Calculated properties

We ran r2SCAN on SrIr4SnP2 (P4/mmm, no. 123) and found that its Vzz at the P nucleus is -0.65 ×10²¹ V/m² and its electric field gradient asymmetry η at the phosphorus nucleus is 0.00.
We ran r2SCAN on La2InGaO6 (P21/c) and found that its Vzz at the La nucleus is -12.6 ×10²¹ V/m², its electric field gradient asymmetry η at the lanthanum nucleus is 0.16, its magnitude of the La quadrupole coupling constant is 62.6 MHz, its La NQR frequency ν_NQR (highest line) is 13.4 MHz, its Vzz at the In nucleus is 1.27 ×10²¹ V/m² and its electric field gradient asymmetry η at the indium nucleus is 0.95.
We ran r2SCAN+rVV10 on C2H6Cd3I6N2O2 (Pnnm) and found that its Vzz at the N nucleus is -5.43 ×10²¹ V/m², its electric field gradient asymmetry η at the nitrogen nucleus is 0.28, its magnitude of the N quadrupole coupling constant is 2.68 MHz and its N NQR frequency ν_NQR (highest line) is 2.20 MHz.
We ran r2SCAN on LiBa3Re2O9 (P-3m1) and found that its Vzz at the Li nucleus is -0.04 ×10²¹ V/m², its Vzz at the Re nucleus is -2.39 ×10²¹ V/m², its electric field gradient asymmetry η at the rhenium nucleus is 0.24, its magnitude of the Re quadrupole coupling constant is 112 MHz and its Re NQR frequency ν_NQR (highest line) is 33.3 MHz.
We ran r2SCAN on Sc3MoRu4 (R-3m) and found that its Vzz at the Mo nucleus is -1.05 ×10²¹ V/m², its electric field gradient asymmetry η at the molybdenum nucleus is 0.00, its magnitude of the Mo quadrupole coupling constant is 0.559 MHz and its Mo NQR frequency ν_NQR (highest line) is 0.168 MHz.
We ran r2SCAN+rVV10 on ordered Sn0.75Ge0.25Se (Pm, no. 6) and found that its Vzz at the Ge nucleus is -7.45 ×10²¹ V/m², its electric field gradient asymmetry η at the germanium nucleus is 0.23, its magnitude of the Ge quadrupole coupling constant is 35.3 MHz and its Ge NQR frequency ν_NQR (highest line) is 5.86 MHz.
We ran r2SCAN+rVV10 on C5H6ClN3O3 (P21/c) and found that its Vzz at the Cl nucleus is 36.7 ×10²¹ V/m², its electric field gradient asymmetry η at the chlorine nucleus is 0.10, its magnitude of the Cl quadrupole coupling constant is 72.5 MHz and its Cl NQR frequency ν_NQR (highest line) is 36.3 MHz.
We ran r2SCAN on TiRh5In4 (P4/mmm, no. 123) and found that its Vzz at the Ti nucleus is 2.03 ×10²¹ V/m², its electric field gradient asymmetry η at the titanium nucleus is 0.00, its magnitude of the Ti quadrupole coupling constant is 12.1 MHz and its Ti NQR frequency ν_NQR (highest line) is 2.60 MHz.
When ScRuPtAl (Pmmm, no. 47) is calculated with r2SCAN, the Vzz at the Sc nucleus is 0.83 ×10²¹ V/m², the electric field gradient asymmetry η at the scandium nucleus is 0.47, the magnitude of the Sc quadrupole coupling constant is 4.41 MHz, the Sc NQR frequency ν_NQR (highest line) is 0.923 MHz, the Vzz at the Ru nucleus is 5.48 ×10²¹ V/m² and the electric field gradient asymmetry η at the ruthenium nucleus is 0.88.
When C4H12Cl4FeP (P6_3mc, no. 186) is calculated with r2SCAN+rVV10, the Vzz at the Fe nucleus is 0.39 ×10²¹ V/m², the electric field gradient asymmetry η at the iron nucleus is 0.03, the Vzz at the P nucleus is 0.046 ×10²¹ V/m² and the electric field gradient asymmetry η at the phosphorus nucleus is 0.00.
We ran r2SCAN+rVV10 on C5H5ClN2 (P2_1/c, no. 14) and found that its Vzz at the Cl nucleus is 35.6 ×10²¹ V/m², its electric field gradient asymmetry η at the chlorine nucleus is 0.07, its magnitude of the Cl quadrupole coupling constant is 70.3 MHz and its Cl NQR frequency ν_NQR (highest line) is 35.2 MHz.
We ran r2SCAN on Y8Zn2Ga (C2/m, no. 12) and found that its Vzz at the Zn nucleus is -4.18 ×10²¹ V/m², its electric field gradient asymmetry η at the zinc nucleus is 0.54, its magnitude of the Zn quadrupole coupling constant is 12.3 MHz, its Zn NQR frequency ν_NQR (highest line) is 3.52 MHz, its Vzz at the Ga nucleus is 2.48 ×10²¹ V/m² and its electric field gradient asymmetry η at the gallium nucleus is 0.22.
When TlCu2RuCl8 (P-1, no. 2) is calculated with r2SCAN+U+rVV10, the Vzz at the Ru nucleus is 12.3 ×10²¹ V/m², the electric field gradient asymmetry η at the ruthenium nucleus is 0.18, the magnitude of the Ru quadrupole coupling constant is 137 MHz and the Ru NQR frequency ν_NQR (highest line) is 40.9 MHz.
When Cd3(CO3)(SeO3)(OH)2 (Pnma, no. 62) is calculated with r2SCAN+rVV10, the Vzz at the Se nucleus is -34.9 ×10²¹ V/m² and the electric field gradient asymmetry η at the selenium nucleus is 0.04.
When K4GeO3(NH2)2 (P21/c) is calculated with r2SCAN, the Vzz at the Ge nucleus is 7.40 ×10²¹ V/m², the electric field gradient asymmetry η at the germanium nucleus is 0.07, the magnitude of the Ge quadrupole coupling constant is 35.1 MHz and the Ge NQR frequency ν_NQR (highest line) is 5.85 MHz.
We ran r2SCAN on La3YTi4O14 (R-3m, no. 166) and found that its Vzz at the La nucleus is -18.0 ×10²¹ V/m², its electric field gradient asymmetry η at the lanthanum nucleus is 0.11, its magnitude of the La quadrupole coupling constant is 89.8 MHz, its La NQR frequency ν_NQR (highest line) is 19.2 MHz, its Vzz at the Y nucleus is -20.2 ×10²¹ V/m² and its electric field gradient asymmetry η at the yttrium nucleus is 0.00.